| compound | space group | system | functional | remark | result |
|---|---|---|---|---|---|
| TiMnFePt(110) surface | F-43m | 4.2 Å thick | optPBE-vdW | doubtful: it includes the strain energy of another functional's geometry | surface energy γ 2.01 J/m2 |
| Y3RhGa3Sn2 | P-62m | - | HSE06 | - | density of electronic states g(E) within roughly 0.2 eV on either side of the Fermi level 0.247 states/eV per atom |
| V3Mn | Fm-3m | - | r2SCAN | - | formation enthalpy -0.06 eV/atom |
| Ti2Al | - | (010)-cut slab, around 9 Å in thickness | LDA | - | density of electronic states g(E) within roughly 0.2 eV on either side of the Fermi level 1.262 states/eV per atom |
| Sn2PtSe6 | P-31m | P substituting for Se, 1 in 18 | HLE16 | - | total magnetic moment per cell 0.999 μ_B; largest local spin magnetic moment μ_spin 0.395 μ_B |
| FeRuZn6 | Cmcm | - | r2SCAN | not the ground state | net magnetic moment μ 0.26 Bohr magnetons per atom |
| TaNb2W2Mo | Amm2 | - | SCAN+rVV10 | - | density of electronic states g(E) within roughly 0.2 eV on either side of the Fermi level 0.609 states/eV per atom |
| La2NiAg | P21/m | neutral Ag-on-La antisite (next to 3 Ag and 4 Ni), 32-atom cell | r2SCAN+SOC | - | density of electronic states g(E) within roughly 0.4 eV on either side of the Fermi level 0.805 states/eV per atom |